Calculated properties

DFT (r2SCAN) gives the (Al$_{C}$–C$_{i}$) defect complex in cubic diamond (C) (charge -2, Cs symmetry, atom: the defect's C, with 3 C as neighbours) (remark: the defect has a further local mode, which wasn't calculated) an on-site force constant (stiffest axis, with all other atoms held) of 94.2 eV/Å², an on-site force constant (middle axis, with all other atoms held) of 73.0 eV/Å² and an on-site force constant (softest axis, with all other atoms held) of 14.8 eV/Å².
DFT (r2SCAN) predicts that S on O's site next to Ti on Hf's site in monoclinic HfO2 (P21/c) (charge +4, at a 3-fold site of O, C1 symmetry, atom: the defect's S, with 2 O, 1 Ti and 2 Hf as neighbours) has an on-site force constant (stiffest axis, with all other atoms held) of 39.0 eV/Å², an on-site force constant (middle axis, with all other atoms held) of 31.0 eV/Å² and an on-site force constant (softest axis, with all other atoms held) of 18.6 eV/Å².
DFT (r2SCAN) gives the (Cl$_{Se}$–H$_{i}$) defect complex in SeZn (charge 0, C2v symmetry, atom: the defect's H, with 2 Zn as neighbours) an on-site force constant (stiffest axis, with all other atoms held) of 9.69 eV/Å², an on-site force constant (middle axis, with all other atoms held) of 2.29 eV/Å², an on-site force constant (softest axis, with all other atoms held) of 1.38 eV/Å² and a harmonic zero-point energy with H less that with D of 54 meV.
DFT (r2SCAN) gives the (O$_{Se}$–P$_{Se}$) defect complex in 2H-Se$_{2}$W (2H polytype, at the measured lattice, charge 0, C1 symmetry, atom: the defect's P, with 3 W as neighbours) an on-site force constant (stiffest axis, with all other atoms held) of 13.6 eV/Å², an on-site force constant (middle axis, with all other atoms held) of 12.8 eV/Å² and an on-site force constant (softest axis, with all other atoms held) of 12.3 eV/Å².
DFT (r2SCAN) predicts that the (C$_{Al}$–La$_{Al}$) defect complex in α-Al$_{2}$O$_{3}$ (R$\bar{3}$c, No. 167) (charge -2, C1 symmetry, atom: the defect's C, with 2 O, 1 Al and 1 La as neighbours) has an on-site force constant (stiffest axis, with all other atoms held) of 32.5 eV/Å², an on-site force constant (middle axis, with all other atoms held) of 25.2 eV/Å² and an on-site force constant (softest axis, with all other atoms held) of 14.2 eV/Å².
DFT (r2SCAN) gives the (B$_{Ga}$–Li$_{i}$) defect complex in GaN (charge +1, Cs symmetry, atom: the defect's Li, with 5 N, 1 B and 5 Ga as neighbours) an on-site force constant (stiffest axis, with all other atoms held) of 10.5 eV/Å², an on-site force constant (middle axis, with all other atoms held) of 7.90 eV/Å² and an on-site force constant (softest axis, with all other atoms held) of 4.85 eV/Å².
DFT (r2SCAN) gives the (Si$_{In}$–Va$_{P}$) defect complex in InP (charge 0, Cs symmetry, atom: the defect's Si, with 3 P as neighbours) an on-site force constant (stiffest axis, with all other atoms held) of 7.89 eV/Å², an on-site force constant (middle axis, with all other atoms held) of 7.51 eV/Å² and an on-site force constant (softest axis, with all other atoms held) of 6.44 eV/Å².
DFT (r2SCAN) predicts that the (Va$_{Ca}$–H$_{i}$) defect complex in cubic CaF$_{2}$ (charge -1, C2v symmetry, atom: the defect's H, with 2 F and 1 Ca as neighbours) has an on-site force constant (stiffest axis, with all other atoms held) of 7.26 eV/Å², an on-site force constant (middle axis, with all other atoms held) of 5.63 eV/Å², an on-site force constant (softest axis, with all other atoms held) of 5.14 eV/Å² and a harmonic zero-point energy with H less that with D of 68 meV.